Computed values

r2SCAN+rVV10 gives WSeTe on PtSTe a binding energy of 15.86 meV/Å², a spacing of 3.961 Å and an interface dipole of -0.094 eV. r2SCAN+rVV10 gives a vertical MoO₃/MoSi₂N₄ heterostructure of monolayers (remark: unreliable, as it has next to no gap) a binding energy of 15.59 meV/Å².